{"compound": "the gas-phase dissociative ionization e⁻ + FeI2(CO)2 → FeI2(CO) + CO⁺ + 2 e⁻", "method": "B2GP-PLYP-D3(BJ)//ωB97X-D3(BJ)", "remark": "not checked against measurements; a ground state's spin is unsure", "thermodynamic energy threshold E_thr at 0 K [eV]": 14.63}
{"compound": "silver–mercury neutral-atom pair in isolation", "system": "lowest electronic state found, relative to the separated-atom limit", "method": "scalar-relativistic Hartree-Fock", "remark": "not checked against measurements", "interaction energy at a separation of 0.4 Å [eV]": 8332.0, "interaction energy at a separation of 0.45 Å [eV]": 5809.4, "interaction energy at a separation of 0.5 Å [eV]": 4180.3, "interaction energy at a separation of 0.6 Å [eV]": 2325.0, "interaction energy at a separation of 0.7 Å [eV]": 1343.6, "interaction energy at a separation of 0.8 Å [eV]": 795.1}
{"compound": "Cu", "space_group": "Fm-3m", "system": "solute Ru on the (100) surface, unreconstructed, with the step along [011], on the vicinal (9 -1 1) surface with terraces 11.4 Å wide, one Ru per 7.6 Å of step, with Ru in place of a step-edge Cu atom", "method": "r²SCAN+rVV10 on rescaled PBEsol geometries", "remark": "relaxed with another moment than this method's", "μ(Ru) [μ_B]": 1.6}
{"compound": "gaseous Si(NsBu2)", "system": "name: (di-sec-butylamido)silicon", "method": "ωB97M-V//ωB97X-D3(BJ)", "2S+1 (ground state)": 2}
{"compound": "Si-terminated NbSi2(10-12) slab with Al substituted at one Si site 1.9 Å below the surface", "method": "rev-vdW-DF2", "z(Al) − z(top atoms of clean surface) [Å]": -1.96, "off-centre displacement of the aluminum atom [Å]": 0.07, "distance from the aluminum atom to its nearest silicon neighbor [Å]": 2.53, "distance from the aluminum atom to its nearest niobium neighbor [Å]": 2.64, "Bader effective charge of Al [e]": 1.20, "maximum displacement of the host atoms [Å]": 0.09}
{"compound": "magnesium–nickel neutral-atom pair in isolation", "system": "lowest-energy state found, classical scattering from the repulsive branch, as a function of c.m. collision energy", "method": "scalar-relativistic CCSD(T)", "remark": "not checked against measurements; less sure, as one determinant describes the pair poorly", "momentum transfer cross-section σ_mt at a collision energy of 100 eV [Å²]": 2.77, "momentum transfer cross-section σ_mt at a collision energy of 300 eV [Å²]": 1.64, "momentum transfer cross-section σ_mt at a collision energy of 1000 eV [Å²]": 0.781, "momentum transfer cross-section σ_mt at a collision energy of 3000 eV [Å²]": 0.358}
{"compound": "amorphous HfO2 with 6.7 OH per nm²", "system": "reaction Ru(tmm)(CO)3 → Ru(tmm)(CO)2* + CO (Ru(tmm)(CO)3 = tricarbonyl(trimethylenemethane)ruthenium) at a full inhibitor layer of (dimethylamino)trimethylsilane (bound by SiMe3(NMe2) + H* → SiC3H9* + C2H7N; 2.5 per nm²), less one molecule per cell,, 1.19 nm² cell, gas at 10 Pa", "method": "transition-state theory on rev-vdW-DF2//r²SCAN+rVV10", "remark": "not checked against measurements; an unconfirmed saddle; one patch of a glass that a learned potential made; the top may be a constrained point on the way into the layer; with estimated vibrations", "log10 of the site-normalised net rate (s⁻¹) at 150 °C, parallel reactions not considered": -17.3, "log10 of the site-normalised net rate (s⁻¹) at 250 °C, parallel reactions not considered": -14.1, "log10 of the site-normalised net rate (s⁻¹) at 350 °C, parallel reactions not considered": -11.9}
{"compound": "SiN(C(CH3)(NCH(CH3)2))(CH(CH3)2) adsorbed on Co(0001)", "method": "RPBE//rev-vdW-DF2", "remark": "the same calculation in rev-vdW-DF2 missed its lab check", "formation energy w.r.t. CH4(g) + NH3(g) + SiH4(g) + H2(g) [eV]": 8.18}
{"compound": "pristine InP (110) facet", "system": "N atom (in C6H18HfN3; bonded to 2 C and Hf, and to In of the surface) of the adsorbed product of the step Hf(NMe2)4 → Hf(NMe2)3* + NMe2*, θ = 0.68 nm⁻²", "method": "PBEsol ΔSCF on r²SCAN+rVV10 geometries", "remark": "not checked against measurements; the product may have lower forms", "N 1s core-electron binding energy shift (ΔCEBE) relative to N coordinated by 2 C and one Hf in the free TDMAH molecule [eV]": 0.59}
{"compound": "bare anatase TiO2(101)", "system": "ordered monolayer of the phosphonic acid C10H6F17O3P (R-PO(OH)2 → RPO3H* + H*, R = 1H,1H,2H,2H-perfluorodecyl, H* on a surface anion), 2.07 molecules per nm², 2 per cell", "method": "optB88-vdW on rev-vdW-DF2 geometries", "remark": "this kind of calculation missed its lab check; such changes were mostly too negative", "work function shift ΔΦ on coating (vacuum-level step, excluding band bending) [eV]": 0.03}
{"compound": "Al2O3 (amorphous, 7.2 surface OH per nm²)", "system": "F atom (in CHF2; bonded to C; one of 2 alike) of reacted CF2 (turned into CH2F2O (with H2O from the slab, with no bond to the surface)), θ = 0.90 nm⁻²", "method": "PBEsol ΔSCF on r²SCAN+rVV10 geometries", "remark": "not checked against measurements; one small patch, and a learned potential made the glass; the surface is metastable, as it has a lower form; other products may be lower", "F 1s binding energy shift relative to F bonded to C in gas-phase CF2 [eV]": -2.16}
{"compound": "an O vacancy near the interface of Si2N2O on Si(001)", "system": "0.5 Å into the amorphous Si2N2O from interface 2, at a site bonded to 2 Si", "method": "TASK", "remark": "one site in one model; shallow levels aren't counted", "stable charge q for E_V ≤ E_F ≤ E_C of Si [e]": 0.00}
{"compound": "zinc blende SiC", "system": "complex of a C vacancy defect and a Si vacancy defect (VC–VSi), 3C polytype, charge 0, spin 1, about C3v symmetry, nucleus: C with 3 Si at 1.83 Å, with the most spin, mean of 3 alike", "method": "DD-PBE0 on HSE06 geometries", "carbon-13 contact hyperfine coupling [MHz]": 65.5, "axial component b of the carbon-13 hyperfine tensor (A∥ = a + 2b) [MHz]": 22.4, "N↑ − N↓ in the atom's Voronoi cell [electrons]": 0.517}
{"compound": "gaseous bis(bis(trimethylsilyl)amido)tin (Sn(hmds)2)", "system": "Sn atom (bonded to 2 N), gas phase, single molecule", "method": "r²SCAN ΔSCF on r²SCAN+rVV10 geometries", "remark": "its calibration, in a metal, may not carry over", "Sn 3d5/2 CEBE (vs. vacuum, calibrated to one measured line) [eV]": 491.79}
{"compound": "the gas-phase reaction SnMe3(iBu) → SnHMe3 + Me2C=CH2", "method": "transition-state theory on PBE0-D3(BJ)", "remark": "not checked against measurements", "lg(k∞/s⁻¹) at T = 200 °C": -19.1, "lg(k∞/s⁻¹) at T = 300 °C": -13.5, "lg(k∞/s⁻¹) at T = 400 °C": -9.5}
{"compound": "amorphous ternary oxide containing gallium and zinc in a mole ratio of 1 to 1", "system": "Ga atom (with a share of the trapped electrons; neighbours O at 1.86, 1.87 and 1.88 Å; nearest metal Ga at 2.51 Å; 1.59 Å from the defect) at an O vacancy (charge 0; the missing O was bonded to 2 Ga and 2 Zn; nearest metals Ga at 1.4 Å, Ga at 1.6 Å, Zn at 2.3 Å, Zn at 2.8 Å and Zn at 2.9 Å)", "method": "LAK on r²SCAN geometries", "remark": "such values missed their lab check; a learned potential made the glass", "⁷¹Ga quadrupole coupling constant (C_Q) [MHz]": 16.9, "η_Q": 0.83}
{"compound": "amorphous In-Ga-Zn oxide (In:Ga:Zn = 2:1:3)", "system": "O atom (bonded to 2 In and 2 Zn; 2.65 Å from the defect) at an O vacancy (charge +2; the missing O was bonded to 1 In, 1 Ga and 2 Zn; nearest metals Zn at 2.1 Å, Zn at 2.2 Å, In at 2.4 Å, Ga at 2.5 Å and In at 3.0 Å)", "method": "r2SCAN", "remark": "not checked against measurements; a learned potential made the glass; without the cell's charged background, about 0.2 eV higher per unit of positive charge; with the core hole its sign may differ", "O 1s BE shift (initial state only) vs. mean O BE of the defect-free film [eV]": -0.21, "initial-state O 1s core-level binding energy shift relative to the same atom in the defect-free structure [eV]": 0.27}
{"compound": "gas-phase ion-pair formation e⁻ + SiF(OMe)2 → SiF(OMe)⁻ + OCH3⁺ (rearranged) + e⁻", "method": "ωB97M-V//ωB97X-D3(BJ)", "remark": "not checked against measurements", "thermodynamic energy threshold E_thr at 0 K [eV]": 9.87}
{"compound": "Mo", "space_group": "Im-3m", "system": "freestanding 1.64-nm-diameter nanowire oriented along the [111] direction, periodic cell of 37 atoms, current parallel to the wire, at 300 K", "method": "RPBE on rescaled r²SCAN geometries", "remark": "not checked against measurements; the k-mesh may miscount a channel", "G_ball (ΔE_F = -0.2 eV) [G₀]": 33.0, "G_ball (ΔE_F = -0.1 eV) [G₀]": 35.6, "G_ball (ΔE_F = +0.1 eV) [G₀]": 36.6, "G_ball (ΔE_F = +0.2 eV) [G₀]": 41.5}
{"compound": "α-quartz SiO2", "space_group": "P3_221", "system": "complex of C substituting for Si and N substituting for O (CSi–NO), charge state -1, C1 symmetry", "method": "r2SCAN", "remark": "the structure may be metastable in r2SCAN", "carbon–nitrogen bond distance in the defect center [Å]": 1.322, "net μ_spin [μ_B]": 0}
{"compound": "SnBr⁻ formation by electron attachment to gas-phase SnFBr with loss of a neutral fluorine atom", "method": "ωB97M-V//ωB97X-D3(BJ)", "remark": "not checked against measurements", "thermodynamic energy threshold E_thr at 0 K [eV]": 3.65}
{"compound": "a Si dangling bond (backed by three C) near the interface of SiO2 on the polar faces of 4H-SiC (model 2)", "system": "0.7 Å into the 4H-SiC from interface 1, the Si face, (0001), of 4H-SiC against SiO2, total charge 0, reaction: Si• + H2 → Si-H + H", "method": "LC-ωPBE", "remark": "one path at one site in one model; the same calculation in HSE06 missed its lab check", "relative energy of the initial state (zero: separated neutral dangling bond and H2 gas molecule) [eV]": 0.55, "saddle-point energy relative to the neutral dangling bond and H2 at infinite separation [eV]": 1.11, "energy change from the isolated neutral dangling bond and gaseous H2 to the final state [eV]": 1.00, "reaction energy referenced to isolated reactants, with the products fully separated [eV]": 0.67}
{"compound": "oxygen vacancy complexed with NH in the vicinity of the SiO2/InGaZnO4 interface (both amorphous, model 2)", "system": "a-SiO2 side of interface 1, d = 1.7 Å", "method": "HSE06", "remark": "one site in one model; this method missed its lab check", "thermodynamic charge-state transition energy (+2/0) measured from the valence band top of amorphous InGaZnO4 [eV]": 0.72}
{"compound": "La3Ni4Ga2", "space_group": "C2/m", "system": "r2SCAN structure, axes b < c < a", "method": "PBEsol + Boltzmann transport with a constant mean free path", "remark": "the same calculation in r2SCAN missed its lab check", "ordinary Hall coefficient R_0 in the weak-field limit at 295 K, averaged over directions (negative for electron-like carriers) [×10⁻¹⁰ m³/C]": 1.41}